{"compound": "BiFe₂GaO₆", "space_group": "C2/c", "method": "r2SCAN+U shifted to the HSE06 gap", "refractive index at 589 nm for light polarized almost perpendicular to the bc plane": 2.15, "refractive index at 589 nm for light polarized along b": 2.20, "n at 589 nm along the indicatrix axis 6° from the crystallographic c axis": 2.28}
{"compound": "ZnSb₂", "space_group": "P2₁/c", "method": "r2SCAN+rVV10 shifted to the HSE06 gap", "n at 589 nm along the indicatrix axis 3° from the crystallographic c axis": 4.19, "refractive index at 589 nm for light polarized along b": 4.30, "refractive index at 589 nm for light polarized almost perpendicular to the bc plane": 4.42}
{"compound": "PbMg2Cl6", "space_group": "P-31m", "method": "r2SCAN shifted to the HSE06 gap+SOC", "refractive index perpendicular to the c axis at 589 nm": 1.92, "n (E ∥ c, λ = 589 nm)": 1.93}
{"compound": "BiCuMo₂O₈", "space_group": "P1", "method": "r2SCAN shifted to the HSE06 gap+SOC", "n at 589 nm along the indicatrix axis 11° from the crystallographic c axis": 2.57, "refractive index at 589 nm for light polarized almost perpendicular to the bc plane": 3.30, "refractive index n at 31° from [010] (λ = 589 nm)": 3.62}
{"compound": "yttrium(III) phosphate", "space_group": "Cmcm", "method": "r2SCAN shifted to the HSE06 gap", "refractive index along the a axis at 589 nm": 1.71, "refractive index at 589 nm for light polarized along b": 1.78, "n (E ∥ c, λ = 589 nm)": 1.73, "observed": "YPO4 (xenotime, I41/amd): refractive index 1.721 (at 589 nm, in the basal plane), refractive index 1.816 (at 589 nm, along c, natural mineral)"}
{"compound": "NaLi₂BiBr₆", "space_group": "R3", "method": "r2SCAN+rVV10 shifted to the HSE06 gap", "refractive index perpendicular to the c axis at 589 nm": 2.13, "n (E ∥ c, λ = 589 nm)": 2.10}
{"compound": "HgPSeS₂", "space_group": "P1̄", "method": "r2SCAN+rVV10 shifted to the HSE06 gap", "n at 589 nm along the indicatrix axis 11° from the crystallographic c axis": 2.56, "n(589 nm, E nearly ⊥ ac)": 2.79, "refractive index for 589 nm light polarised at an angle of 20° to the a-axis": 3.10}
{"compound": "Nb₃TeI₇", "space_group": "P3m1", "method": "r2SCAN+rVV10 shifted to the HSE06 gap", "refractive index perpendicular to the c axis at 589 nm": 3.53, "n (E ∥ c, λ = 589 nm)": 2.73}
{"compound": "K₂Fe₂NpO₆", "space_group": "Cm", "method": "r2SCAN+U shifted to the HSE06 gap", "index of refraction at 589 nm for light polarized perpendicular to the ab-plane": 1.95, "refractive index n at 8° from [010] (λ = 589 nm)": 2.53, "refractive index for 589 nm light polarised at an angle of 8° to the a-axis": 2.70}
{"compound": "Ba₃PbTa₂O₉", "space_group": "P3̄m1", "method": "r2SCAN shifted to the HSE06 gap", "refractive index perpendicular to the c axis at 589 nm": 2.18, "n (E ∥ c, λ = 589 nm)": 2.15}
{"compound": "Ba₄PuS₆", "space_group": "R3̄c", "method": "r2SCAN+rVV10 shifted to the HSE06 gap", "refractive index perpendicular to the c axis at 589 nm": 2.36, "n (E ∥ c, λ = 589 nm)": 2.46}
{"compound": "Al₂SeSBr₂", "space_group": "Cm", "method": "r2SCAN+rVV10 shifted to the HSE06 gap", "refractive index for 589 nm light polarised at an angle of 58° to the a-axis": 2.00, "refractive index at 589 nm for light polarized along b": 2.07, "n at 589 nm along the indicatrix axis 32° from the crystallographic c axis": 2.09}
{"compound": "SrAgBiSe₃", "space_group": "P2₁/m", "method": "r2SCAN+rVV10 shifted to the HSE06 gap", "refractive index for 589 nm light polarised at an angle of 39° to the a-axis": 3.42, "n at 589 nm along the indicatrix axis 26° from the crystallographic c axis": 3.56, "refractive index at 589 nm for light polarized along b": 3.60}
{"compound": "vanadyl arsenate", "space_group": "Pnma", "method": "r2SCAN shifted to the HSE06 gap", "refractive index along the a axis at 589 nm": 2.11, "refractive index at 589 nm for light polarized along b": 2.08, "n (E ∥ c, λ = 589 nm)": 2.13}
{"compound": "CrSbO₅", "space_group": "C2/c", "method": "r2SCAN+U shifted to the HSE06 gap", "n at 589 nm along the indicatrix axis 12° from the crystallographic c axis": 2.07, "refractive index for 589 nm light polarised at an angle of 35° to the a-axis": 2.22, "refractive index at 589 nm for light polarized along b": 2.24}
{"compound": "K₂MgZrSe₄", "space_group": "P2/m", "method": "r2SCAN+rVV10 shifted to the HSE06 gap", "refractive index at 589 nm for light polarized along b": 2.53, "n at 589 nm along the indicatrix axis 29° from the crystallographic c axis": 2.53, "refractive index for 589 nm light polarised at an angle of 12° to the a-axis": 2.94}
{"compound": "Ca2CuP", "space_group": "P21/m", "method": "r2SCAN shifted to the HSE06 gap", "refractive index at 589 nm for light polarized almost perpendicular to the bc plane": 2.39, "refractive index at 589 nm for light polarized along b": 4.18, "n at 589 nm along the indicatrix axis 3° from the crystallographic c axis": 3.41}
{"compound": "RbTaCl₆", "space_group": "C2/c", "method": "r2SCAN+rVV10 shifted to the HSE06 gap", "index of refraction at 589 nm for light polarized perpendicular to the ab-plane": 2.01, "refractive index at 589 nm for light polarized along b": 2.02, "refractive index along the a axis at 589 nm": 2.03}
{"compound": "Cs₃Sc₃NpS₈", "space_group": "R3̄m", "method": "r2SCAN+rVV10 shifted to the HSE06 gap", "refractive index perpendicular to the c axis at 589 nm": 2.28, "n (E ∥ c, λ = 589 nm)": 2.13}
{"compound": "Al3Cm3Si3O12N2", "space_group": "C2", "method": "r2SCAN shifted to the HSE06 gap", "n at 589 nm along the indicatrix axis 15° from the crystallographic c axis": 1.90, "refractive index for 589 nm light polarised at an angle of 14° to the a-axis": 1.91, "refractive index at 589 nm for light polarized along b": 1.93}
{"compound": "HgZnP2O7", "space_group": "C2", "method": "r2SCAN shifted to the HSE06 gap", "n at 589 nm along the indicatrix axis 29° from the crystallographic c axis": 1.75, "refractive index at 589 nm for light polarized along b": 1.81, "refractive index for 589 nm light polarised at an angle of 41° to the a-axis": 1.82}
{"compound": "RbNaLi₆Si₂O₈", "space_group": "C2/m", "method": "r2SCAN shifted to the HSE06 gap", "refractive index at 589 nm for light polarized along b": 1.60, "refractive index for 589 nm light polarised at an angle of 18° to the a-axis": 1.61, "n at 589 nm along the indicatrix axis 19° from the crystallographic c axis": 1.61}
{"compound": "V4MoSe10", "space_group": "R3m", "method": "r2SCAN+rVV10 shifted to the HSE06 gap", "refractive index perpendicular to the c axis at 589 nm": 4.14, "n (E ∥ c, λ = 589 nm)": 3.21}
{"compound": "Ba₂CaGaTe₅", "space_group": "Cmc2₁", "method": "r2SCAN+rVV10 shifted to the HSE06 gap", "refractive index along the a axis at 589 nm": 2.66, "refractive index at 589 nm for light polarized along b": 1.93, "n (E ∥ c, λ = 589 nm)": 2.48}
{"compound": "RbIrS₂", "space_group": "R3̄m", "method": "r2SCAN shifted to the HSE06 gap", "refractive index perpendicular to the c axis at 589 nm": 3.20, "n (E ∥ c, λ = 589 nm)": 2.52}
{"compound": "lanthanum chromate(V)", "space_group": "I4₁/amd", "method": "r2SCAN+U shifted to the HSE06 gap", "refractive index perpendicular to the c axis at 589 nm": 2.05, "n (E ∥ c, λ = 589 nm)": 2.18}
{"compound": "K2AtCl", "space_group": "R-3m", "method": "r2SCAN shifted to the HSE06 gap+SOC", "refractive index perpendicular to the c axis at 589 nm": 1.78, "n (E ∥ c, λ = 589 nm)": 1.79}
{"compound": "AgGaPoSe", "space_group": "I212121", "method": "r2SCAN+rVV10 shifted to the HSE06 gap", "refractive index along the a axis at 589 nm": 3.90, "refractive index at 589 nm for light polarized along b": 4.00, "n (E ∥ c, λ = 589 nm)": 3.85}
{"compound": "RaCrP₂O₇", "space_group": "P1̄", "method": "r2SCAN+U shifted to the HSE06 gap", "refractive index n at 10° from [010] (λ = 589 nm)": 1.67, "n at 589 nm along the indicatrix axis 17° from the crystallographic c axis": 1.68, "refractive index for 589 nm light polarised at an angle of 16° to the a-axis": 1.69}
{"compound": "RbTbCdBr6", "space_group": "P-31c", "method": "r2SCAN+rVV10 shifted to the HSE06 gap", "refractive index perpendicular to the c axis at 589 nm": 1.84, "n (E ∥ c, λ = 589 nm)": 1.81}
{"compound": "Rb₃Y₂BiSe₆", "space_group": "C2/m", "method": "r2SCAN shifted to the HSE06 gap+SOC", "index of refraction at 589 nm for light polarized perpendicular to the ab-plane": 2.55, "refractive index at 589 nm for light polarized along b": 2.83, "refractive index along the a axis at 589 nm": 2.83}
{"compound": "UGeSe₄", "space_group": "P2/m", "method": "r2SCAN+rVV10 shifted to the HSE06 gap", "n (λ = 589 nm, E nearly ⊥ ab)": 4.02, "refractive index for 589 nm light polarised at an angle of 5° to the a-axis": 3.13, "refractive index at 589 nm for light polarized along b": 3.78}